Calculated properties

crystal & symmetry & case & method & remark & result & expt. \\
\hline
chalcopyrite CdSnAs2 & - & uniaxially strained by +3% along [110], zero transverse strain & PBEsol & without LO-TO splitting & highest zone-center phonon 214 cm-1 & - \\
NbFePt2 & P4/mmm & - & PBEsol & - & density of states within about 0.2 eV of the Fermi level 0.561 states/eV per atom; mean Fermi velocity 2.750 10⁵ m/s; spin polarisation near the Fermi level -70.23 %; shear modulus (Hill average) 147.2 GPa; Young's modulus (Hill average) 371.9 GPa; elastic constant C11 390.6 GPa & - \\
cubic CaSiO3 perovskite & - & under biaxial strain of +4.5% in the (110) plane, other dimensions fixed & PBEsol & - & energy relative to the unstrained cell 59.85 meV/atom; mean in-plane stress, positive in tension 21.07 GPa & - \\
pyrophanite (TiMnO3) & - & - & r2SCAN & not the ground state & density 4.651 g/cm³; mean distance to the nearest neighbour 1.923 Å; lattice constant a 5.132 Å; lattice constant c 14.16 Å; mean distance from the Mn site to its 6 nearest neighbours 2.172 Å & density = 4.55 g/cm³, a = 5.138 Å (ilmenite, 298 K) \\
VRh2Pt & P4/mmm & - & HSE06 & - & computed band gap 0.0 eV & - \\
ordered Cd0.8Zn0.2S0.4Te0.6 & R3m & - & Stillinger-Weber (force field) & - & lowest optical phonon at the zone centre (negative if imaginary) 34.14 cm⁻¹ & - \\
HfTiNbAu & P4mm & - & PBEsol & - & resistivity times mean free path, ρλ (mean over directions) 8.349 10⁻¹⁶ Ω m²; resistivity times mean free path, ρλ (in the basal plane) 7.335 10⁻¹⁶ Ω m²; resistivity times mean free path, ρλ (along c) 11.54 10⁻¹⁶ Ω m²; Poisson's ratio (Hill average) 0.354; longitudinal speed of sound in a polycrystal 4.233 km/s; transverse speed of sound in a polycrystal 2.011 km/s & - \\
HfSe2 & R-3m & at 2 GPa & r2SCAN+D3(BJ) & - & lowest optical phonon at the zone centre (negative if imaginary) 108.2 cm⁻¹ & - \\
K2NiF4-type Rb2MgF4 & I4/mmm & - & PBEsol & without LO-TO splitting & highest zone-center phonon 412 cm-1 & - \\
InGeTe3 & P-31m & - & r2SCAN+D3(BJ) & doubtful & hole mass (harmonic mean over directions) 0.295 m_e & - \\
In4Sb3Bi & P-43m & +1.5% biaxial strain in the (001) plane & MACE-MPA-0 (machine-learned potential) & - & volume 37 Å³/atom & - \\
BSiSbN4 & R3 & - & HSE06 & - & computed smallest direct gap 4.281 eV & - \\
Li2Al & Cmcm & on the lattice of Li2Ga & r2SCAN & - & lowest optical phonon at the zone centre (negative if imaginary) 121.8 cm⁻¹ & - \\
K3O4Br & I4/mmm & - & AM05 & - & volume 23 Å³/atom & - \\
Ruddlesden–Popper Sr3Ti2O7 & I4/mmm & +1.5% shear strain between [100] and [001] & HSE06 & - & computed smallest direct gap 3.698 eV & - \\
Cd2Zr2Zn & I4/mmm & - & r2SCAN & - & resistivity at 300 K 30 μΩ cm & - \\
In2AlAsSb2 & P3m1 & +1% (0001) biaxial strain & r2SCAN & - & energy relative to the unstrained cell 2.024 meV/atom; mean in-plane stress, positive in tension 1.030 GPa & - \\
InNbO4 & Pnc2 & +2.4% biaxial strain in the (001) plane & r2SCAN+D3(BJ) & - & energy relative to the unstrained cell 12.88 meV/atom; mean in-plane stress, positive in tension 7.079 GPa & - \\
WMoNi2 & Pm & - & AM05 & doubtful: it includes the strain energy of another functional's geometry & formation energy 0.0 eV/atom & - \\
TiSn2C3 & P63mc & - & WC & doubtful: it includes the strain energy of another functional's geometry & formation energy 0.5 eV/atom & - \\
GaAl2P2As & I-4m2 & - & LDA & doubtful & electron effective mass 0.33 m_e & - \\
Y2AsO2 & I4/mmm & - & r2SCAN & - & density of states within about 0.2 eV of the Fermi level 0.152 states/eV per atom & - \\
BaSr2O3 & Immm & - & rigid-ion Morse (force field) & - & bulk modulus 55 GPa & - \\
Cu7Al & Fm-3m & - & GFN1-xTB (tight binding) & - & volume 14 Å³/atom & - \\
WMo3S8 & P-6m2 & - & GFN1-xTB (tight binding) & doubtful: it relaxed to a cell whose proportions differ from the given one's by over 8% & hole mass (harmonic mean over directions) 0.861 m_e; shear modulus (Hill average) 27.13 GPa; Young's modulus (Hill average) 70.06 GPa; elastic constant C11 163.1 GPa; elastic constant C12 41.56 GPa & - \\
CuGa3As2Te2 & P-4m2 & - & mBJ & - & computed smallest direct gap 0.718 eV & - \\
B11 TiAu & P4/nmm & - & PET-OMat-S (machine-learned potential) & without LO-TO splitting & highest zone-center phonon 277 cm-1 & - \\
ordered Mg0.75Zn0.25O & P4/mmm & -1.5% strain applied along the [100] axis & TM & - & energy relative to the unstrained cell 2.127 meV/atom; uniaxial stress, positive in tension -4.429 GPa & - \\
Ti3S3Se2Te & R3 & - & r2SCAN+D3(BJ) & - & lattice constant a 6.063 Å; lattice constant c 18.23 Å; density 4.510 g/cm³; mean distance to the nearest neighbour 2.475 Å; shortest distance from Se to its first shell of neighbours 2.566 Å; longest distance from Se to its first shell of neighbours 2.566 Å & - \\
Mg2ZnO3 & I4/mmm & at p = 8 GPa & r2SCAN & - & computed smallest direct gap 4.577 eV & - \\
Au3In & Pm-3m & - & PET-OMAD-S (machine-learned potential) & - & formation energy -0.1 eV/atom & - \\
Pb3ZnSeTe3 & Pm & on the lattice of Hg3ZnSeTe3 & r2SCAN & - & lowest optical phonon at the zone centre (negative if imaginary) 26.75 cm⁻¹ & - \\